DFT results

Formula, System, Theory, Remark, min. N-Ti bond distance [Å], Longest N–Ti bond [Å], Substrate–adsorbate bond distance d(N–Mo) [Å]
clean TiN(100) surface, "surface N atom (bonded to 5 Ti, and to Mo of the adsorbate; 0.1 Å below the adsorbate-free surface's top heavy atom) beside the adsorbed product of the step MoO2Cl* → MoO2* + Cl* (earlier: MoO2Cl2 dissociates at its bond to Cl), at a coverage of 0.86/nm²", r2SCAN+rVV10, the product may have lower forms, 1.98, 2.26, 1.90